{"formula": "RhSi (rhodium silicide)", "sg": "Pnma, no. 62", "case": "Rh-rich by 0.2 at.%", "xc": "RPBE + transition-state theory with r2SCAN vibrations", "remark": "the same calculation in r2SCAN missed its lab check on diffusion in compounds; a lower path may exist", "activation energy for net-transport (non-tracer) diffusion of whole formula units along the b axis at 300 °C [eV]": 1.28, "log10 of the mass-transport (not tracer) diffusion coefficient of whole formula units in cm²/s at 100 °C along the b axis": -21.7, "log10 of the mass-transport (not tracer) diffusion coefficient of whole formula units in cm²/s at 300 °C along the b axis": -15.6, "log10 of the mass-transport (not tracer) diffusion coefficient of whole formula units in cm²/s at 400 °C along the b axis": -14.0}